- gaseous NiCl2(OMe2), name: dichloro(dimethyl ether)nickel: binary-encounter-Bethe (BEB) theory on Hartree-Fock orbitals with an ωB97M-V threshold (remark: not checked against measurements; Hartree-Fock's electronic state may differ from DFT's) total electron-impact ionization cross section at 100 eV 15.2 Å², total electron-impact ionization cross section at 200 eV 12.5 Å², total electron-impact ionization cross section at 500 eV 7.68 Å², total electron-impact ionization cross section at 1000 eV 4.77 Å²
- gaseous RuMeF3, name: trifluoro(methyl)ruthenium: binary-encounter-Bethe (BEB) theory on Hartree-Fock orbitals with an ωB97M-V threshold (remark: not checked against measurements; Hartree-Fock's electronic state may differ from DFT's; a ground state's spin is unsure) total electron-impact ionization cross section at 100 eV 9.35 Å², total electron-impact ionization cross section at 200 eV 8.46 Å², total electron-impact ionization cross section at 500 eV 5.52 Å², total electron-impact ionization cross section at 1000 eV 3.50 Å²
- gaseous B(CH2SiMe3)Cl2, name: dichloro(trimethylsilylmethyl)borane: binary-encounter-Bethe (BEB) theory on Hartree-Fock orbitals with an ωB97M-V threshold (remark: not checked against measurements) total electron-impact ionization cross section at 100 eV 21.0 Å², total electron-impact ionization cross section at 200 eV 16.4 Å², total electron-impact ionization cross section at 500 eV 9.44 Å², total electron-impact ionization cross section at 1000 eV 5.68 Å²
- gaseous TiCl3Br, name: bromotrichlorotitanium: binary-encounter-Bethe (BEB) theory on Hartree-Fock orbitals with an ωB97M-V threshold (remark: not checked against measurements; Hartree-Fock's electronic state may differ from DFT's) total electron-impact ionization cross section at 100 eV 14.8 Å², total electron-impact ionization cross section at 200 eV 11.6 Å², total electron-impact ionization cross section at 500 eV 6.69 Å², total electron-impact ionization cross section at 1000 eV 4.03 Å²
- gaseous GaH3(OMe2), name: (dimethyl ether)trihydridogallium: binary-encounter-Bethe (BEB) theory on Hartree-Fock orbitals with an ωB97M-V threshold (remark: not checked against measurements) total electron-impact ionization cross section at 100 eV 11.1 Å², total electron-impact ionization cross section at 200 eV 8.99 Å², total electron-impact ionization cross section at 500 eV 5.50 Å², total electron-impact ionization cross section at 1000 eV 3.43 Å²
- gaseous NMe, name: methylnitrogen: binary-encounter-Bethe (BEB) theory on Hartree-Fock orbitals with an ωB97M-V threshold (remark: not checked against measurements) total electron-impact ionization cross section at 100 eV 4.49 Å², total electron-impact ionization cross section at 200 eV 3.65 Å², total electron-impact ionization cross section at 500 eV 2.18 Å², total electron-impact ionization cross section at 1000 eV 1.33 Å²
- gaseous Ti(vinyl)Cl3, name: trichloro(vinyl)titanium: binary-encounter-Bethe (BEB) theory on Hartree-Fock orbitals with an ωB97M-V threshold (remark: not checked against measurements; Hartree-Fock's electronic state may differ from DFT's) total electron-impact ionization cross section at 100 eV 15.9 Å², total electron-impact ionization cross section at 200 eV 12.5 Å², total electron-impact ionization cross section at 500 eV 7.33 Å², total electron-impact ionization cross section at 1000 eV 4.44 Å²
- gaseous Ge(O)H2, name: dihydridooxogermanium: binary-encounter-Bethe (BEB) theory on Hartree-Fock orbitals with an ωB97M-V threshold (remark: not checked against measurements) total electron-impact ionization cross section at 100 eV 5.79 Å², total electron-impact ionization cross section at 200 eV 4.57 Å², total electron-impact ionization cross section at 500 eV 2.67 Å², total electron-impact ionization cross section at 1000 eV 1.62 Å²
- gaseous (SiH3)2O, name: disiloxane: binary-encounter-Bethe (BEB) theory on Hartree-Fock orbitals with an ωB97M-V threshold (remark: not checked against measurements) total electron-impact ionization cross section at 100 eV 8.88 Å², total electron-impact ionization cross section at 200 eV 6.90 Å², total electron-impact ionization cross section at 500 eV 3.98 Å², total electron-impact ionization cross section at 1000 eV 2.39 Å²
- gaseous ZrCl4(C2H4), name: tetrachloro(ethylene)zirconium: binary-encounter-Bethe (BEB) theory on Hartree-Fock orbitals with an ωB97M-V threshold (remark: not checked against measurements; Hartree-Fock's electronic state may differ from DFT's) total electron-impact ionization cross section at 100 eV 19.6 Å², total electron-impact ionization cross section at 200 eV 15.4 Å², total electron-impact ionization cross section at 500 eV 8.93 Å², total electron-impact ionization cross section at 1000 eV 5.39 Å²
- gaseous InCl2(OSiMe3), name: dichloro(trimethylsiloxo)indium: binary-encounter-Bethe (BEB) theory on Hartree-Fock orbitals with an ωB97M-V threshold (remark: not checked against measurements) total electron-impact ionization cross section at 100 eV 21.7 Å², total electron-impact ionization cross section at 200 eV 17.4 Å², total electron-impact ionization cross section at 500 eV 10.4 Å², total electron-impact ionization cross section at 1000 eV 6.32 Å²
- gaseous TeO2, name: tellurium dioxide: binary-encounter-Bethe (BEB) theory on Hartree-Fock orbitals with an ωB97M-V threshold (remark: not checked against measurements) total electron-impact ionization cross section at 100 eV 6.77 Å², total electron-impact ionization cross section at 200 eV 5.59 Å², total electron-impact ionization cross section at 500 eV 3.38 Å², total electron-impact ionization cross section at 1000 eV 2.07 Å²
- gaseous ScCl3(SMe2), name: trichloro(dimethyl sulfide)scandium: binary-encounter-Bethe (BEB) theory on Hartree-Fock orbitals with an ωB97M-V threshold (remark: not checked against measurements; Hartree-Fock's electronic state may differ from DFT's) total electron-impact ionization cross section at 100 eV 20.2 Å², total electron-impact ionization cross section at 200 eV 15.8 Å², total electron-impact ionization cross section at 500 eV 9.11 Å², total electron-impact ionization cross section at 1000 eV 5.49 Å²
- gaseous WOF4(AsH3), name: (arsine)tetrafluorooxotungsten: binary-encounter-Bethe (BEB) theory on Hartree-Fock orbitals with an ωB97M-V threshold (remark: not checked against measurements; Hartree-Fock's electronic state may differ from DFT's) total electron-impact ionization cross section at 100 eV 12.2 Å², total electron-impact ionization cross section at 200 eV 10.7 Å², total electron-impact ionization cross section at 500 eV 6.90 Å², total electron-impact ionization cross section at 1000 eV 4.35 Å²
- gaseous ZnCl2(C2H4), name: dichloro(ethylene)zinc: binary-encounter-Bethe (BEB) theory on Hartree-Fock orbitals with an ωB97M-V threshold (remark: not checked against measurements) total electron-impact ionization cross section at 100 eV 13.2 Å², total electron-impact ionization cross section at 200 eV 10.7 Å², total electron-impact ionization cross section at 500 eV 6.49 Å², total electron-impact ionization cross section at 1000 eV 4.03 Å²
- gaseous ZnHMe, name: hydrido(methyl)zinc: binary-encounter-Bethe (BEB) theory on Hartree-Fock orbitals with an ωB97M-V threshold (remark: not checked against measurements) total electron-impact ionization cross section at 100 eV 6.28 Å², total electron-impact ionization cross section at 200 eV 5.19 Å², total electron-impact ionization cross section at 500 eV 3.30 Å², total electron-impact ionization cross section at 1000 eV 2.11 Å²